Simulation summary

Q: What does DFT-r2SCAN give for a neutral copper vacancy (V$_{Cu}$) in CuGaCl$_2$I$_2$ (P1) (36-atom cell, μ$_i$ = μ$_i$(pure element))?
A: The defect formation energy is 0.54 eV.

Q: What does PET-OMAD-S (machine-learned potential) give for neutral interstitial hydrogen (H$_{i}$) in SrGa$_6$ (P4/mmm) (28-atom host supercell, Sr-rich regime)?
A: The defect formation energy is 1.15 eV.

Task: estimate the DFT-r2SCAN result for a neutral Ag vacancy in FrAg2CuSe2 (C2/m) (24-atom cell, from the pure elements).
Answer: defect formation energy 1.24 eV

Q: What does DFT-HSE06 give for neutral interstitial nitrogen (N$_{i}$) in ordered PdIn$_{0.75}$Al$_{0.25}$ (R3) (32-atom cell, μ$_i$ = μ$_i$(pure element)) (remark: doubtful: it includes the strain energy of another functional's geometry)?
A: The defect formation energy is 2.78 eV.

Q: What does r²SCAN+D3(BJ)-ATM give for a neutral germanium vacancy (V$_{Ge}$) (9-fold site) in Ti$_5$Ge$_3$ (Fmmm) (32-atom host supercell, Ti-rich regime)?
A: The defect formation energy is 1.26 eV.

Task: estimate the DFT-r2SCAN result for a neutral indium vacancy (V$_{In}$) (site 3 of 4) in In$_4$Ga$_2$As$_3$Sb$_3$ (P1) (36-atom cell, μ$_i$ = μ$_i$(pure element)) (remark: doubtful).
Answer: defect formation energy 3.24 eV

Task: estimate the r²SCAN+D3(BJ)-ATM result for a neutral tellurium-on-sulfur antisite defect (Te$_{S}$) in CdZn$_2$STe$_2$ (P3m1) (24-atom cell, μ$_i$ = μ$_i$(pure element)).
Answer: defect formation energy 0.88 eV

Q: What does r²SCAN+D3(BJ) give for a neutral zirconium vacancy (V$_{Zr}$) (site 2 of 2) in zirconium diselenide (ZrSe$_2$) (P6$_3$/mmc) (36-atom host supercell, Se-rich regime)?
A: The defect formation energy is 0.89 eV.

Task: estimate the DFT-PBEsol result for a neutral potassium vacancy (V$_{K}$) in potassium tetrafluoroargentate(III) (KAgF$_4$) (I4/mcm) (24-atom cell, μ$_i$ = μ$_i$(pure element)).
Answer: defect formation energy 6.82 eV

Q: What does DFT-PBEsol give for a neutral magnesium-on-indium antisite defect (Mg$_{In}$) in MgCu$_2$In (P6$_3$/mmc) (32-atom cell, μ$_i$ = μ$_i$(pure element))?
A: The defect formation energy is 0.17 eV.

Q: What does MACE-MPA-0 (machine-learned potential) give for a neutral chlorine vacancy (V$_{Cl}$) in Al$_2$Te$_2$ClBr (Cm) (36-atom cell, μ$_i$ = μ$_i$(pure element)) (remark: doubtful: it includes the strain energy of another functional's geometry)?
A: The defect formation energy is 3.11 eV.

Q: What does r²SCAN+rVV10 give for a neutral tellurium vacancy (V$_{Te}$) (site 6 of 8) in Be$_4$CdZn$_3$Te$_8$ (P3m1) (48-atom cell, μ$_i$ = μ$_i$(pure element))?
A: The defect formation energy is 1.31 eV.

Q: What does MACE-MPA-0 (machine-learned potential) give for neutral interstitial oxygen (O$_{i}$) in RuCuAl$_3$ (I4mm) (25-atom cell, μ$_i$ = μ$_i$(pure element))?
A: The defect formation energy is -2.46 eV.

Task: estimate the OFR2 result for a neutral tin-on-lead antisite defect (Sn$_{Pb}$) (site 3 of 3) in Pb$_6$SnS$_7$ (Immm) (28-atom cell, μ$_i$ = μ$_i$(pure element)) (remark: doubtful: it includes the strain energy of another functional's geometry).
Answer: defect formation energy 0.52 eV

Q: What does DFT-HSE06 give for neutral interstitial helium (He$_{i}$) in ZnInF$_5$ (C2/c) (28-atom cell, μ$_i$ = μ$_i$(pure element)) (remark: doubtful: it includes the strain energy of another functional's geometry)?
A: The defect formation energy is 0.41 eV.

Q: What does DFT-r2SCAN give for a neutral tellurium vacancy (V$_{Te}$) (site 1 of 4) in HgZn$_5$Te$_6$ (R3) (24-atom cell, μ$_i$ = μ$_i$(pure element))?
A: The defect formation energy is 1.83 eV.

Q: What does optB88-vdW give for a neutral potassium vacancy (V$_{K}$) in K$_2$ZnTe$_2$ (C2/c) (30-atom cell, μ$_i$ = μ$_i$(pure element)) (remark: doubtful: it includes the strain energy of another functional's geometry)?
A: The defect formation energy is 3.01 eV.

Q: What does DFT-HSE06 give for a neutral zinc vacancy (V$_{Zn}$) in Zn$_2$CdTe$_3$ (Cmc2$_1$) (36-atom cell, μ$_i$ = μ$_i$(pure element)) (remark: doubtful: it includes the strain energy of another functional's geometry)?
A: The defect formation energy is 3.31 eV.

Task: estimate the DFT-PBEsol result for a neutral C vacancy (site 3 of 4) in Hf6NbC4N3 (Cm) (42-atom cell, from the pure elements).
Answer: defect formation energy 1.23 eV

Q: What does PET-OMat-S (machine-learned potential) give for a neutral selenium vacancy (V$_{Se}$) (site 1 of 3) in Cd$_5$ZnS$_3$Se$_3$ (R3) (24-atom cell, μ$_i$ = μ$_i$(pure element))?
A: The defect formation energy is 2.54 eV.

Task: estimate the DFT-HSE06 result for a neutral arsenic-on-tellurium antisite defect (As$_{Te}$) (site 2 of 2) in TlAsTe$_2$ (R3m) (28-atom cell, μ$_i$ = μ$_i$(pure element)) (remark: doubtful: it includes the strain energy of another functional's geometry).
Answer: defect formation energy 0.87 eV

Q: What does MS-B86bl give for a neutral rhodium vacancy (V$_{Rh}$) in RhPt$_3$Al$_4$ (R3) (32-atom cell, μ$_i$ = μ$_i$(pure element)) (remark: doubtful: it includes the strain energy of another functional's geometry)?
A: The defect formation energy is 1.85 eV.

Task: estimate the DFT-HSE06 result for a neutral niobium-on-molybdenum antisite defect (Nb$_{Mo}$) in NbMo$_2$Si$_6$ (C222) (36-atom cell, μ$_i$ = μ$_i$(pure element)) (remark: doubtful: it includes the strain energy of another functional's geometry).
Answer: defect formation energy -0.39 eV

Q: What does r²SCAN+D3(BJ)-ATM give for a neutral La interstitial in La4RhO7 (C2/m) (36-atom cell, from the pure elements) (remark: doubtful: it includes the strain energy of another functional's geometry)?
A: The defect formation energy is -1.89 eV.

Q: What does DFT-HSE06 give for a neutral nitrogen vacancy (V$_{N}$) (site 4 of 6) in Ti$_2$N$_2$O (P1) (30-atom cell, μ$_i$ = μ$_i$(pure element)) (remark: doubtful: it includes the strain energy of another functional's geometry)?
A: The defect formation energy is 1.89 eV.

Task: estimate the PET-OMat-S (machine-learned potential) result for a neutral Ga vacancy (13-fold site) in LaRh2NiGa4 (R-3m) (32-atom cell, from the pure elements).
Answer: defect formation energy 1.76 eV

Q: What does DFT-HSE06 give for a neutral Te-on-Se antisite (site 2 of 4) in Pb6SnSe4Te3 (Cm) (42-atom cell, from the pure elements) (remark: doubtful: it includes the strain energy of another functional's geometry)?
A: The defect formation energy is 0.41 eV.

Task: estimate the MACE-MPA-0+D3(BJ) (machine-learned potential) result for a neutral titanium vacancy (V$_{Ti}$) in ordered Hf$_{0.5}$Ti$_{0.5}$O$_2$ (Pnc2) (24-atom cell, μ$_i$ = μ$_i$(pure element)).
Answer: defect formation energy 15.76 eV

Q: What does SOGGA11 give for a neutral zinc-on-calcium antisite defect (Zn$_{Ca}$) in ordered CaMg$_{0.5}$Zn$_{1.5}$ (P6$_3$/mmc) (36-atom cell, μ$_i$ = μ$_i$(pure element)) (remark: doubtful: it includes the strain energy of another functional's geometry)?
A: The defect formation energy is 0.23 eV.

Task: estimate the DFT-HSE06 result for a neutral arsenic vacancy (V$_{As}$) (8-fold site) in Ca$_6$As$_3$O$_2$ (I4/mmm) (33-atom cell, μ$_i$ = μ$_i$(pure element)) (remark: doubtful: it includes the strain energy of another functional's geometry).
Answer: defect formation energy 0.44 eV

Q: What does DFT-PBEsol give for a neutral bismuth-on-calcium antisite defect (Bi$_{Ca}$) (site 1 of 2) in Ca$_2$SnBiO$_6$ (R3) (30-atom cell, μ$_i$ = μ$_i$(pure element))?
A: The defect formation energy is 3.46 eV.

Task: estimate the DFT-PBEsol result for the neutral platinum self-interstitial (Pt$_{i}$) in Ba$_2$Pt$_3$ (C2/c) (30-atom host supercell, Ba-rich regime).
Answer: defect formation energy 2.66 eV